- Ru_5 cluster on α-cristobalite SiO2(101) (4.9 NH2/nm²), lowest-energy geometry found, no chemical reaction with the support: rev-vdW-DF2 (remark: the same calculation in r2SCAN+rVV10 missed its lab check; may include a change of the surface itself; an atom lies within the surface; includes a change of depth between the clusters; rests on an intact structure that is metastable against reacting with the surface; the surface is metastable, as it has a lower form) energy to detach one atom as an isolated adatom 3.23 eV
- a 4-atom Fe cluster on bare RuO2(110), lowest form found, unreacted with the surface: RPBE (remark: the same calculation in r2SCAN+rVV10 missed its lab check; rests on an intact structure that is metastable against reacting with the surface; the slab's magnetism may be an artefact) energy to detach one atom as an isolated adatom 0.40 eV
- adsorbed antimony cluster of 5 atoms on clean ZrN(100), lowest-energy geometry found, no chemical reaction with the support: RPBE (remark: the same calculation in r2SCAN+rVV10 missed its lab check; the program warned about an electronic state; the flat form isn't level) energy to detach one atom as an isolated adatom -0.30 eV
- a 3-atom Pt cluster on hydroxylated monoclinic HfO2(-111), with 2.3 terminal OH and 2.3 bridging OH per nm², lowest form found, unreacted with the surface: PBEsol (remark: the same calculation in r2SCAN+rVV10 missed its lab check; rests on an intact structure that is metastable against reacting with the surface) energy to detach one atom as an isolated adatom 1.34 eV
- Pd5 cluster on Rh(111), lowest-energy geometry found, no chemical reaction with the support: PBEsol (remark: the same calculation in r2SCAN+rVV10 missed its lab check; a larger cell may hold a lower, longer shape) energy to detach one atom as an isolated adatom 0.68 eV
- cluster of 6 W atoms on a WS2 monolayer, lowest-energy geometry found, no chemical reaction with the support: r2SCAN+rVV10 (remark: this method missed its lab check; the intact adatom is only metastable; rests on an intact structure that is metastable against reacting with the surface) energy to detach one atom as an isolated adatom 5.48 eV